Simulation summary

According to DFT-r2SCAN, monoclinic Ga4SiO8 (space group C2/m, #12) has a shear modulus of 89 GPa and a Young's modulus of 231 GPa.

According to DFT-r2SCAN, Sc3Hf2Si4 (space group P41212) has a formation energy of -0.82 eV per atom.

According to Boltzmann transport at a constant relaxation time (r2SCAN's bands fitted to HSE06's, with spin-orbit coupling), rhombohedral CuGeAsS (space group R3m, #160) (temperature: 300, bands: hse06, doping: 20) has a Seebeck coefficient with 10²⁰ holes per cm³ at 300 K from the bands alone of 117 μV/K, a conductivity mass with 10²⁰ holes per cm³ at 300 K of 0.48 mₑ, a complexity factor with 10²⁰ holes per cm³ at 300 K of 2.8, a peak power factor with holes at 300 K for 10 fs of 8.2 μW/(cm K²), a peak power factor with holes at 300 K for 10 fs along the best axis of 10.7 μW/(cm K²) and a ratio of the best axis's peak power factor with holes at 300 K to the worst axis's at that doping of 3.2.

According to DFT-r2SCAN, PtAl5 (space group I4/mcm) has a mean energy of a set of vacancies of 0.77 eV.